Relaxed structures from a DFT study of interstitial H at the perfect screw dislocation in BN (F-43m)

They can include metastable forms and reference structures, such as a clean host or a free molecule. Learned potentials proposed many of the starting structures, and made any amorphous part.

The defect in the dipole's cell (B288HN288, charge +1), relaxed in r2SCAN:
577
Lattice="13.5706 -12.5353 1.2763 13.1723 12.5353 -1.2763 0 0 10.2107" pbc="T T T"
N 7.887 6.001 -0.61
B 9.384 6.489 -0.466
N 10.878 3.885 -0.353
N 16.784 6.029 -0.355
B 18.264 6.555 -0.43
N 9.391 8.034 -0.429
N 15.315 3.932 -0.274
B 12.353 4.418 -0.309
B 16.781 4.473 -0.327
N 12.348 5.983 -0.328
B 13.822 6.521 -0.304
N 13.817 8.085 -0.273
B 10.872 8.57 -0.314
B 15.287 8.623 -0.27
N 13.871 1.824 -0.161
B 15.322 2.37 -0.195
N 10.889 10.135 -0.202
N 15.268 10.189 -0.188
B 12.327 10.68 -0.138
B 9.504 0.192 0.006
B 25.098 0.232 0.035
B 2.743 0.285 0.031
B 13.91 0.255 -0.025
N 11.047 -2.402 0.248
N 8.151 -0.388 0.242
B 7.048 0.386 0.244
N 2.709 1.853 0.172
B 4.161 2.399 0.253
N 4.162 3.955 0.338
N 19.972 -2.32 0.425
B 19.954 -3.882 0.49
B 8.084 -1.861 0.479
N 7.13 1.865 0.505
B 22.023 2.335 0.491
N 22.012 3.892 0.515
B 5.64 4.477 0.454
B 7.133 6.536 0.596
B 6.577 -3.902 0.767
N 6.574 -2.339 0.816
N 20.5 1.865 0.764
B 8.648 2.33 0.79
N 8.641 3.894 0.761
B 19.004 4.482 0.821
N 19.012 6.028 0.797
N 5.089 -4.422 0.867
B 21.483 -1.858 0.877
N 17.527 3.956 0.936
B 10.131 4.405 0.867
N 10.126 5.964 0.852
B 11.607 6.494 0.93
B 16.039 6.546 0.946
B 20.417 0.392 1.04
B 17.519 2.406 1.022
N 13.1 3.905 0.998
B 14.568 4.446 0.994
N 14.565 6.008 0.971
N 11.606 8.056 0.966
N 16.034 8.108 0.972
B 13.076 8.597 1.019
B 3.554 -1.807 1.091
N 21.527 -0.378 1.08
N 11.658 1.797 1.075
N 16.072 1.854 1.102
B 13.114 2.339 1.076
N 13.065 10.163 1.107
B 14.517 10.706 1.136
B 16.101 0.288 1.241
N 10.288 -0.321 1.338
N 14.665 -0.261 1.289
N 25.85 -0.287 1.269
N 3.497 -0.234 1.261
N 19.062 -0.2 1.276
B 11.713 0.223 1.26
B 22.884 0.204 1.304
B 0.549 0.259 1.308
B 4.922 0.322 1.337
B 14.705 -1.829 1.419
N 11.863 -10.735 1.485
B 13.324 -10.192 1.48
B 13.266 -3.937 1.542
N 13.252 -2.374 1.46
N 17.693 -2.32 1.523
B 10.297 -1.881 1.521
B 19.157 -1.786 1.537
N 4.907 1.879 1.527
N 13.304 -8.628 1.556
B 14.774 -8.089 1.559
N 14.768 -6.526 1.583
B 11.803 -6.035 1.63
B 16.241 -5.989 1.604
N 11.798 -4.477 1.6
N 16.235 -4.424 1.576
B 17.71 -3.893 1.611
N 22.799 1.781 1.613
B 10.331 -8.123 1.69
N 10.323 -6.566 1.708
N 19.215 -6.504 1.75
N 8.837 -2.422 1.699
B 6.367 2.409 1.707
B 8.83 -3.953 1.772
N 6.389 3.946 1.78
N 20.708 -4.439 1.862
B 7.885 4.436 1.949
B 21.256 4.44 1.878
N 7.886 5.993 1.944
B 7.331 -6 1.951
N 7.332 -4.447 1.958
N 19.757 3.946 2.045
B 22.207 -3.961 2.074
B 19.728 2.415 2.116
B 9.38 6.49 2.08
B 18.264 6.556 2.123
N 9.381 8.04 2.108
B 4.338 -3.897 2.205
N 22.216 -2.416 2.171
N 9.426 1.777 2.224
N 10.878 3.884 2.201
B 12.353 4.418 2.245
B 16.781 4.474 2.225
N 12.348 5.982 2.225
N 16.783 6.03 2.199
B 13.822 6.52 2.25
B 10.86 8.572 2.231
N 4.319 -2.327 2.286
B 23.685 -1.876 2.342
B 5.788 -1.796 2.253
N 18.271 1.882 2.295
B 10.893 2.314 2.278
N 15.314 3.933 2.279
N 13.817 8.083 2.28
B 15.287 8.622 2.284
N 10.853 10.135 2.329
N 13.869 1.824 2.392
B 15.321 2.37 2.356
N 15.269 10.189 2.366
B 12.311 10.679 2.405
N 1.299 -0.26 2.543
N 23.655 -0.316 2.525
N 5.696 -0.207 2.538
B 13.908 0.255 2.527
B 18.279 0.327 2.478
N 12.471 -0.291 2.576
N 16.859 -0.232 2.558
B 9.504 0.192 2.558
B 25.089 0.229 2.589
B 2.742 0.285 2.585
N 14.076 -10.709 2.716
B 15.532 -10.166 2.748
N 15.461 -2.345 2.735
B 12.498 -1.858 2.714
B 16.915 -1.805 2.721
N 2.708 1.852 2.725
B 11.1 -10.214 2.834
N 15.519 -8.603 2.826
N 14.013 -4.451 2.829
B 15.48 -3.913 2.818
N 11.047 -2.403 2.8
N 8.151 -0.388 2.795
B 7.048 0.386 2.797
B 4.16 2.398 2.806
N 11.08 -8.649 2.909
B 12.556 -8.113 2.864
B 16.987 -8.065 2.878
N 12.548 -6.552 2.885
N 16.986 -6.505 2.904
B 14.021 -6.014 2.858
N 18.46 -4.417 2.95
B 11.051 -3.958 2.888
N 4.161 3.953 2.892
B 9.576 -6.036 3.03
B 18.464 -5.981 2.976
N 9.576 -4.489 3.005
B 19.943 -3.901 3.045
N 19.942 -2.333 2.99
B 8.084 -1.861 3.032
B 22.023 2.333 3.036
B 5.638 4.474 3.007
N 7.13 1.864 3.058
N 22.012 3.89 3.067
B 7.13 6.527 3.149
N 8.084 -6.544 3.158
B 6.577 -3.901 3.32
N 20.496 1.863 3.31
B 8.649 2.329 3.344
N 8.64 3.893 3.315
N 19.013 6.025 3.35
N 5.089 -4.421 3.421
N 6.574 -2.339 3.369
B 21.448 -1.865 3.362
B 10.129 4.407 3.42
B 19.006 4.477 3.37
N 10.123 5.969 3.403
N 17.527 3.954 3.486
B 14.568 4.445 3.546
N 14.565 6.008 3.524
B 11.604 6.496 3.481
B 16.039 6.546 3.499
N 11.6 8.058 3.515
N 16.034 8.108 3.525
B 3.554 -1.807 3.644
B 20.4 0.396 3.585
N 11.658 1.797 3.629
B 13.114 2.339 3.629
B 17.519 2.404 3.568
N 13.1 3.905 3.552
B 13.072 8.597 3.569
N 21.505 -0.382 3.666
N 16.071 1.854 3.652
N 13.056 10.162 3.653
B 14.514 10.706 3.686
N 14.662 -0.261 3.84
N 25.838 -0.289 3.824
N 3.497 -0.234 3.813
N 19.049 -0.203 3.822
B 11.713 0.223 3.813
B 16.097 0.287 3.789
N 10.288 -0.321 3.891
B 22.87 0.2 3.858
B 0.544 0.257 3.861
B 4.923 0.322 3.89
N 11.86 -10.736 4.038
B 13.322 -10.194 4.033
N 13.248 -2.374 4.011
B 14.698 -1.83 3.969
N 13.303 -8.63 4.109
B 14.773 -8.09 4.112
N 14.766 -6.528 4.136
N 16.229 -4.427 4.128
B 13.264 -3.938 4.094
N 17.675 -2.325 4.073
B 10.297 -1.882 4.074
B 19.134 -1.796 4.09
N 4.907 1.879 4.08
B 10.33 -8.123 4.242
B 11.802 -6.036 4.183
B 16.237 -5.992 4.156
N 11.797 -4.478 4.153
B 17.699 -3.898 4.161
N 22.796 1.777 4.163
N 10.322 -6.567 4.261
N 19.212 -6.509 4.303
B 8.83 -3.954 4.325
N 8.837 -2.423 4.252
B 6.367 2.409 4.261
N 6.389 3.946 4.333
N 20.7 -4.451 4.412
B 21.257 4.434 4.43
B 7.331 -6.002 4.503
N 7.332 -4.448 4.511
B 7.885 4.437 4.503
N 7.885 5.995 4.498
B 22.201 -3.976 4.607
N 19.758 3.939 4.597
B 9.377 6.495 4.633
N 22.208 -2.439 4.659
B 19.727 2.411 4.657
B 18.264 6.554 4.675
N 9.375 8.048 4.661
B 4.339 -3.897 4.758
N 4.32 -2.327 4.839
B 5.788 -1.796 4.806
N 9.426 1.778 4.778
N 18.268 1.882 4.844
B 10.893 2.314 4.831
N 10.878 3.886 4.753
N 15.315 3.932 4.831
B 12.352 4.419 4.797
B 16.782 4.472 4.776
N 12.347 5.983 4.777
N 16.784 6.028 4.751
B 13.821 6.52 4.802
N 13.815 8.084 4.831
B 10.857 8.572 4.781
B 15.286 8.622 4.836
B 23.675 -1.887 4.879
N 13.87 1.824 4.945
B 15.321 2.369 4.908
N 10.851 10.131 4.874
N 15.267 10.189 4.916
B 18.263 0.334 5.017
B 12.31 10.677 4.953
N 1.298 -0.261 5.094
N 12.471 -0.291 5.13
N 23.629 -0.323 5.086
N 5.697 -0.206 5.091
N 16.851 -0.232 5.107
B 9.505 0.192 5.112
B 25.081 0.226 5.144
B 2.742 0.285 5.137
B 13.908 0.255 5.079
N 14.073 -10.712 5.269
B 15.53 -10.168 5.301
N 15.45 -2.347 5.284
B 12.498 -1.858 5.267
B 16.895 -1.807 5.268
N 8.152 -0.388 5.348
N 2.708 1.852 5.278
B 11.099 -10.217 5.384
N 15.517 -8.604 5.379
B 12.555 -8.115 5.417
B 16.986 -8.066 5.431
N 12.547 -6.554 5.438
B 14.02 -6.015 5.411
N 14.011 -4.453 5.382
B 11.051 -3.959 5.441
B 15.475 -3.914 5.37
N 11.047 -2.403 5.353
B 7.049 0.386 5.351
B 4.161 2.398 5.358
N 4.162 3.955 5.445
N 11.078 -8.652 5.461
N 16.983 -6.507 5.457
B 18.46 -5.985 5.528
N 18.452 -4.422 5.5
N 19.913 -2.344 5.511
B 9.576 -6.038 5.583
N 9.576 -4.49 5.559
B 19.928 -3.914 5.585
B 8.085 -1.862 5.585
N 7.13 1.865 5.612
B 22.03 2.315 5.578
N 22.01 3.878 5.619
B 5.639 4.476 5.56
N 8.084 -6.548 5.711
B 7.13 6.533 5.703
B 21.42 -1.931 5.795
N 20.508 1.823 5.837
B 6.577 -3.902 5.873
N 6.574 -2.339 5.922
B 8.649 2.33 5.897
N 8.641 3.895 5.868
B 19.006 4.474 5.921
N 19.013 6.022 5.902
N 5.089 -4.422 5.974
N 17.528 3.953 6.039
B 10.129 4.409 5.972
N 10.123 5.972 5.955
B 11.604 6.498 6.033
B 20.368 0.374 6.099
B 17.519 2.404 6.121
N 13.101 3.906 6.104
B 14.568 4.446 6.099
N 14.565 6.008 6.076
B 16.039 6.545 6.051
N 11.6 8.06 6.066
N 16.034 8.108 6.077
B 13.072 8.597 6.12
B 3.554 -1.807 6.196
N 11.659 1.797 6.181
N 16.073 1.853 6.206
B 13.115 2.339 6.181
N 13.057 10.163 6.204
B 14.514 10.706 6.237
N 21.456 -0.494 6.317
B 16.099 0.288 6.343
N 10.289 -0.321 6.444
N 14.664 -0.261 6.395
N 25.842 -0.291 6.371
N 3.497 -0.234 6.365
N 19.035 -0.199 6.362
B 11.714 0.223 6.366
B 22.881 0.17 6.433
B 0.547 0.256 6.411
B 4.923 0.323 6.442
B 14.699 -1.83 6.524
N 11.855 -10.741 6.59
B 13.321 -10.196 6.586
B 13.264 -3.939 6.649
N 13.249 -2.375 6.567
N 17.649 -2.323 6.606
B 10.298 -1.882 6.627
B 19.081 -1.798 6.613
N 4.907 1.88 6.632
N 13.302 -8.632 6.662
B 14.772 -8.091 6.665
N 14.765 -6.528 6.689
B 11.801 -6.037 6.736
B 16.238 -5.991 6.71
N 11.797 -4.479 6.706
N 16.228 -4.428 6.681
B 17.694 -3.896 6.711
N 22.785 1.752 6.715
B 10.329 -8.129 6.794
N 10.321 -6.571 6.814
N 8.837 -2.423 6.805
B 6.368 2.411 6.814
N 19.214 -6.504 6.856
B 8.83 -3.954 6.878
N 6.39 3.949 6.886
N 20.7 -4.438 6.961
B 21.259 4.431 6.981
N 7.887 6.002 7.049
B 7.331 -6.004 7.055
N 7.332 -4.45 7.063
N 19.761 3.932 7.144
B 7.886 4.44 7.056
B 22.192 -3.96 7.175
N 22.212 -2.438 7.203
B 19.721 2.406 7.232
B 9.38 6.499 7.187
B 18.264 6.554 7.227
N 9.383 8.056 7.22
B 4.338 -3.898 7.31
N 9.426 1.778 7.33
N 10.878 3.886 7.305
B 12.353 4.419 7.349
B 16.782 4.472 7.329
N 12.348 5.984 7.329
N 16.784 6.028 7.303
B 10.863 8.576 7.336
N 4.319 -2.328 7.391
B 23.681 -1.889 7.433
B 5.788 -1.796 7.358
N 18.272 1.88 7.401
B 10.894 2.315 7.383
N 15.315 3.932 7.384
B 13.821 6.521 7.354
N 13.816 8.085 7.383
B 15.286 8.623 7.388
N 10.856 10.133 7.434
N 13.871 1.824 7.498
B 15.322 2.37 7.462
N 15.267 10.189 7.468
B 12.314 10.679 7.506
N 1.3 -0.261 7.645
N 23.661 -0.331 7.63
N 5.697 -0.206 7.643
B 13.909 0.255 7.633
B 18.272 0.337 7.584
B 21.217 -1.451 7.738
N 12.472 -0.291 7.683
N 16.861 -0.231 7.666
B 9.505 0.192 7.664
B 25.097 0.224 7.693
B 2.743 0.285 7.689
N 14.074 -10.711 7.821
N 15.459 -2.345 7.844
B 12.499 -1.858 7.821
B 16.908 -1.802 7.826
N 2.709 1.854 7.83
B 11.096 -10.226 7.938
B 15.532 -10.167 7.853
N 15.519 -8.602 7.932
N 14.013 -4.452 7.936
B 15.48 -3.912 7.926
N 11.047 -2.403 7.906
N 19.878 -2.228 7.949
N 8.151 -0.388 7.9
B 7.049 0.386 7.903
B 4.162 2.4 7.911
N 11.075 -8.658 8.014
B 12.555 -8.117 7.97
B 16.99 -8.062 7.984
N 12.546 -6.555 7.991
N 16.989 -6.499 8.009
B 14.021 -6.015 7.964
B 11.052 -3.959 7.994
N 4.164 3.958 7.997
B 9.576 -6.039 8.135
B 18.47 -5.971 8.082
N 9.576 -4.49 8.111
N 18.469 -4.395 8.051
B 19.954 -3.866 8.122
B 8.084 -1.862 8.137
B 5.642 4.481 8.112
N 7.13 1.865 8.163
B 22.022 2.332 8.151
N 22.013 3.887 8.172
B 7.135 6.549 8.25
N 8.084 -6.55 8.262
B 6.577 -3.902 8.425
N 20.497 1.873 8.428
B 8.649 2.33 8.449
N 8.641 3.896 8.419
N 5.089 -4.422 8.525
N 6.574 -2.339 8.474
B 10.13 4.409 8.524
B 19.005 4.476 8.477
N 10.125 5.97 8.508
N 19.014 6.023 8.453
N 17.529 3.953 8.592
N 14.565 6.008 8.628
B 11.606 6.497 8.587
B 16.039 6.546 8.604
N 11.604 8.059 8.622
N 16.034 8.108 8.629
B 3.554 -1.807 8.748
N 21.505 -0.376 8.726
N 11.659 1.797 8.734
B 13.115 2.339 8.734
B 17.519 2.404 8.681
N 13.101 3.906 8.656
B 14.568 4.446 8.651
B 13.074 8.598 8.674
B 20.4 0.432 8.75
N 16.074 1.853 8.76
N 13.061 10.163 8.759
B 14.515 10.706 8.79
N 14.667 -0.261 8.948
N 25.85 -0.289 8.923
N 3.497 -0.234 8.918
N 19.058 -0.178 8.942
B 11.714 0.223 8.918
B 16.102 0.288 8.9
N 10.289 -0.321 8.996
B 22.884 0.186 8.959
B 0.55 0.257 8.964
B 4.923 0.323 8.995
N 11.858 -10.742 9.142
B 13.322 -10.195 9.138
N 13.252 -2.374 9.12
B 14.704 -1.829 9.079
N 13.303 -8.63 9.214
B 14.774 -8.089 9.218
N 14.768 -6.525 9.241
N 16.239 -4.42 9.234
B 13.266 -3.938 9.201
N 17.702 -2.311 9.177
H 21.938 -2.009 9.186
B 10.298 -1.882 9.18
B 19.163 -1.748 9.173
N 4.907 1.881 9.184
B 10.33 -8.126 9.348
B 11.802 -6.036 9.289
B 16.243 -5.986 9.263
N 11.798 -4.478 9.259
B 17.715 -3.885 9.271
N 22.797 1.772 9.271
N 10.322 -6.569 9.366
N 19.218 -6.495 9.407
B 8.83 -3.954 9.43
N 8.837 -2.423 9.358
B 6.367 2.411 9.365
N 6.389 3.95 9.437
N 20.717 -4.405 9.511
B 21.257 4.44 9.538
B 7.331 -6.003 9.607
N 7.332 -4.449 9.615
B 7.885 4.441 9.606
N 19.757 3.949 9.705
B 22.232 -3.97 9.751
B 19.724 2.425 9.789
B 4.338 -3.897 9.862
N 4.319 -2.327 9.944
B 5.788 -1.796 9.911
N 9.426 1.778 9.882
B 10.894 2.314 9.936
N 22.338 -2.456 9.978
B 23.744 -1.881 10.041
N 18.27 1.888 9.96
N 1.301 -0.26 10.199
N 12.472 -0.291 10.235
N 23.67 -0.32 10.182
N 5.696 -0.206 10.195
N 16.862 -0.229 10.22
B 18.276 0.337 10.151
N 14.075 -10.71 10.373
B 15.532 -10.166 10.405
N 15.467 -2.343 10.394
B 12.5 -1.858 10.373
B 16.924 -1.801 10.382
B 11.099 -10.218 10.493
N 15.52 -8.602 10.484
B 12.556 -8.114 10.523
B 16.989 -8.062 10.536
N 12.548 -6.552 10.543
B 14.022 -6.013 10.516
N 14.016 -4.45 10.488
B 11.052 -3.958 10.546
B 15.485 -3.91 10.477
N 11.079 -8.652 10.567
N 16.989 -6.501 10.561
B 18.468 -5.973 10.634
N 18.468 -4.408 10.606
B 9.577 -6.036 10.688
N 9.576 -4.489 10.663
N 8.085 -6.545 10.815
